First-principles data

tetragonal BaPd4Ga4 in I4/m, no. 87 by DFT-r2SCAN → second-order elastic constant C11 112 GPa, second-order elastic constant C12 83.1 GPa, second-order elastic constant C13 83.4 GPa, second-order elastic constant C33 142 GPa, second-order elastic constant C44 24.5 GPa, second-order elastic constant C66 44.9 GPa
tetragonal YAgZnGa2 in I-4m2, no. 119 by DFT-r2SCAN → average Y Bader charge 1.69 e, average Ag Bader charge -0.61 e, average Zn Bader charge -0.07 e, average Ga Bader charge -0.50 e
cubic Cs4RbCd3F12 in Im-3m, no. 229 by DFT-r2SCAN → electron occupation of the 2p subshell per fluorine atom 5.8, occupied F 2p band centre relative to EF -1.59 eV
orthorhombic Mo3Cr5 in Cmmm, no. 65 by DFT-r2SCAN → ⟨V_Bader⟩(Mo) 16.5 Å3, ⟨V_Bader⟩(Cr) 11.9 Å3